When SrLa₂S₂F₄ (I4/mmm, No. 139) (biaxial ε∥ = -0.5%, (001) plane) is calculated with evGW@r2SCAN, the calculated direct band gap is 4.330 eV.

When BaPdAs2 (Cmcm) is calculated with PET-MAD-S 1.6 (machine-learned potential), the lowest zone-center optical phonon frequency (negative if imaginary) is 58.97 cm^-1.